DFT results

At the r2SCAN+rVV10 level, Zn2In2S5(0001) surface (space group R3m) (remark: may be polar) shows a surface energy of 0.4 J/m².

At the r2SCAN+D4 level, Li2CdGe(110) surface (space group Fm-3m) shows a surface energy of 0.7 J/m².

At the DFT (r2SCAN) level, Fe3Ga2Ge(20-21) surface (space group P6/mmm) shows a surface energy of 1.7 J/m².

According to DFT (r2SCAN), Co3Si(001) surface (space group Cmcm) has a surface energy of 2.4 J/m².

At the DFT (r2SCAN) level, InRhF6(01-15) surface (space group R-3) shows a surface energy of 1.1 J/m².

According to DFT (r2SCAN), Sc2Pd3PtGa2(010) surface (space group Pmc21) has a surface energy of 1.5 J/m².

According to DFT (r2SCAN), Y2TiO2N2(10-17) surface (space group R3m) (remark: may be polar) has a surface energy of 1.2 J/m².

At the DFT (r2SCAN) level, Sc2SbSe(101) surface (space group Pmmn) shows a surface energy of 0.9 J/m².